Calculated properties

Crystal	Space group	Case	Theory	Result
trigonal Mg₆Pd₂Zn	P3̄m1	Sn(Mg) center (next to 3 Mg, 3 Pd and 1 Zn), sublattice concentration 1/24	HSE06	substitution energy E_sub -0.2 eV
trigonal Pt₂AuTe₃	P3̄m1	(0001) surface, 10.2 Å slab	PBEsol	E_surf 0.3 J/m^2